Simulation summary

We ran r2SCAN on the fluorine-hydrogen pair (F_O–H_i) in baddeleyite-type HfO2 (O site, CN = 3 (Hf), d_avg = 2.08 Å, M = 1 μB (q = +1), 0 μB (q = 0), metastable at q = +1) (remark: one charge is never the lowest (negative U)) and found that its generalized coordinate change ΔQ, charge states +1/0 is 3.79 amu^½ Å and its max. atomic displacement, +1/0 is 0.86 Å.
We ran r2SCAN on gallium-site lithium in monoclinic Ga2O3 (Ga site with O coordination number 4 and average bond distance 1.84 Å, supercell moment 2 μB for charge 0, 1 μB for charge -1) and found that its generalized coordinate change ΔQ, charge states 0/-1 is 2.35 amu^½ Å and its max. atomic displacement, 0/-1 is 0.18 Å.
When gallium-site iridium in InGaZnO4 in P2/m, #10 (cation-ordered cell, M = 0 μB at charge +2, M = 1 μB at charge +1) is calculated with r2SCAN, the generalized coordinate change ΔQ, charge states +2/+1 is 2.91 amu^½ Å and the max. atomic displacement, +2/+1 is 0.18 Å.
When the arsenic-vacancy pair (As_Si–Va_C) in 4H-SiC in P6_3mc, #186 (hh configuration (C at an h site, Si at an h site), magnetic moment 1 μB in charge state +2 and 0 μB in charge state +1) is calculated with r2SCAN, the generalized coordinate change ΔQ, charge states +2/+1 is 1.36 amu^½ Å and the max. atomic displacement, +2/+1 is 0.13 Å.
We ran r2SCAN on Os on Zr's site in monoclinic ZrO2 in P21/c (net spin 2 μB at charge 0 and 1 μB at charge -1) and found that its generalized coordinate change ΔQ, charge states 0/-1 is 1.41 amu^½ Å and its max. atomic displacement, 0/-1 is 0.14 Å.
When a vacant zirconium site in HfZrO4 in Pc, #7 (net spin moment: 0 μB for charge -2, 1 μB for charge -3, metastable defect configuration for charge -2) is calculated with HISS (remark: one charge is never the lowest (negative U)), the generalized coordinate change ΔQ, charge states -2/-3 is 6.81 amu^½ Å and the max. atomic displacement, -2/-3 is 0.99 Å.
When nitrogen-site fluorine in alpha-GaN (μ_tot(q = +2) = 0 μB, μ_tot(q = +1) = 1 μB) is calculated with DD-r2SCAN (remark: one charge is never the lowest (negative U)), the generalized coordinate change ΔQ, charge states +2/+1 is 3.39 amu^½ Å and the max. atomic displacement, +2/+1 is 0.67 Å.
When B on Si's site next to Zn on Si's site in diamond cubic Si in Fd-3m (net spin 0 μB at charge -1 and 1 μB at charge -2) is calculated with DD-r2SCAN (remark: the pair isn't bound at some charges), the generalized coordinate change ΔQ, charge states -1/-2 is 3.50 amu^½ Å and the max. atomic displacement, -1/-2 is 0.40 Å.
We ran HSE06 on aluminum-site ruthenium in 2H-AlN (μ_tot(q = 0) = 1 μB, μ_tot(q = -1) = 2 μB) (remark: the spin is unsure) and found that its generalized coordinate change ΔQ, charge states 0/-1 is 1.05 amu^½ Å and its max. atomic displacement, 0/-1 is 0.13 Å.
When an interstitial hydrogen atom in Si2N2O in Cmc2_1, #36 (μ_tot(q = +1) = 0 μB, μ_tot(q = 0) = 1 μB) is calculated with DD-r2SCAN (remark: one charge is never the lowest (negative U)), the generalized coordinate change ΔQ, charge states +1/0 is 2.05 amu^½ Å and the max. atomic displacement, +1/0 is 1.34 Å.
We ran r2SCAN on nitrogen-site antimony in β-Si3N4 (N site, CN = 3 (Si), d_avg = 1.74 Å, M = 0 μB (q = +2), 1 μB (q = +1), metastable at q = +2) (remark: it has rearranged away from the named sites; one charge is never the lowest (negative U)) and found that its generalized coordinate change ΔQ, charge states +2/+1 is 2.66 amu^½ Å and its max. atomic displacement, +2/+1 is 0.19 Å.
We ran HISS on silicon-site iron in alpha-quartz SiO2 (μ_tot(q = +1) = 3 μB, μ_tot(q = 0) = 4 μB) and found that its generalized coordinate change ΔQ, charge states +1/0 is 2.44 amu^½ Å and its max. atomic displacement, +1/0 is 0.23 Å.